Calculated properties

Task: estimate the MACE-MPA-0 (machine-learned potential) result for Fe8Al7Pt (Fd-3m) (far pair) (remark: doubtful: the cells may differ in a second way, such as a distortion that only some of them made, so their differences needn't come from the stated change).
Answer: defect pairing energy (negative when pairing is favourable) -0.001 eV

Q: What does rVV10 give for a sheet of HfZrTa2Se8 (C2/m) (2 layers)?
A: The computed bandgap energy is 0.00 eV.

Experimentally, ZnSnP2 (I-42d) has a band gap of 1.6 eV (chalcopyrite, direct, approximate value).
Task: estimate the GAM result for ordered chalcopyrite zinc tin phosphide.
Answer: computed largest gap near EF 1.250 eV and computed gap between the highest occupied and lowest unoccupied levels 1.250 eV

Task: estimate the DFT (LDA) result for Y2Au2Zn3 (C2/m) (remark: doubtful: it includes the strain energy of another functional's geometry).
Answer: formation energy per atom -0.59 eV atom⁻¹